Task: estimate the transition-state theory on r2SCAN+rVV10 result for the reaction Ru(EtCp)2 → C14H17Ru* + H* (by C-H scission; Ru(EtCp)2 = bis(ethylcyclopentadienyl)ruthenium) at a full inhibitor layer of iodoethane (bound by EtI → C2H4* + I* + ½ H2; 2.5 per nm²), less one molecule per cell, on bare Ru(0001) (1.57 nm² cell, gas at 10 Pa) (remark: not checked against measurements; assumes that the H is carried off; with estimated vibrations).
Answer: log₁₀ of the net reaction rate per surface site (s⁻¹) at 150 °C, side reactions ignored 4.2, log₁₀ of the net reaction rate per surface site (s⁻¹) at 250 °C, side reactions ignored 4.1 and log₁₀ of the net reaction rate per surface site (s⁻¹) at 350 °C, side reactions ignored 4.1

Task: estimate the transition-state theory on r2SCAN+rVV10 result for the reaction ZrCp(NMe2)3 → Zr(C5H5)(NMe2)2* + NMe2* (ZrCp(NMe2)3 = (cyclopentadienyl)tris(dimethylamido)zirconium) on clean tungsten (110) surface (lateral cell area 1.13 nm², under 10 Pa of gas) (remark: this method missed its lab check on sticking probabilities; crowded by its periodic images; the adsorbed molecule has a nearly broken bond; the product can fall back, so it assumes a further step that takes 1 s; with estimated vibrations).
Answer: log₁₀ of the net reaction rate per surface site (s⁻¹) at 150 °C, side reactions ignored -1.9, log₁₀ of the net reaction rate per surface site (s⁻¹) at 250 °C, side reactions ignored -0.7, log₁₀ of the net reaction rate per surface site (s⁻¹) at 350 °C, side reactions ignored -0.9 and log₁₀ of the net reaction rate per surface site (s⁻¹) at 450 °C, side reactions ignored -1.1

Q: What does transition-state theory on ωB97M-V//r2SCAN+rVV10 give for the reaction O-[C4H12NSi]* + Hf(NEtMe)4 → O-Hf(NEtMe)3* + [C4H12NSi]NEtMe (Hf(NEtMe)4 = tetrakis(ethylmethylamido)hafnium) at a full inhibitor layer of bis(dimethylamino)dimethylsilane (bound by SiMe2(NMe2)2 + H* → SiC4H12N* + C2H7N; 1.7 per nm²), less one molecule per cell, on amorphous HfO2 with 6.7 OH per nm² (1.19 nm² cell, gas at 10 Pa) (remark: not checked against measurements; crowded by its periodic images; from a constrained structure, not a true saddle; one patch of a glass that a learned potential made; with estimated vibrations)?
A: The log₁₀ of the net reaction rate per surface site (s⁻¹) at 150 °C, side reactions ignored is -5.5, the log₁₀ of the net reaction rate per surface site (s⁻¹) at 250 °C, side reactions ignored is -4.4 and the log₁₀ of the net reaction rate per surface site (s⁻¹) at 350 °C, side reactions ignored is -4.9.

Task: estimate the transition-state theory on optB88-vdW//r2SCAN+rVV10 result for the reaction O-[C4H12NSi]* + MoCl5 → O-MoCl4* + [C4H12NSi]Cl at a full inhibitor layer of bis(dimethylamino)dimethylsilane (bound by SiMe2(NMe2)2 + H* → SiC4H12N* + C2H7N; 1.8 per nm²) on non-crystalline Al2O3 with 7.2 surface OH groups per square nanometer (lateral cell area 1.11 nm², under 10 Pa of gas) (remark: not checked against measurements; an unconfirmed saddle; one patch of a glass that a learned potential made; other bonds change too; the slab has a lower form; with estimated vibrations).
Answer: log₁₀ of the net reaction rate per surface site (s⁻¹) at 250 °C, side reactions ignored -5.9, log₁₀ of the net reaction rate per surface site (s⁻¹) at 400 °C, side reactions ignored -5.1 and log₁₀ of the net reaction rate per surface site (s⁻¹) at 550 °C, side reactions ignored -4.6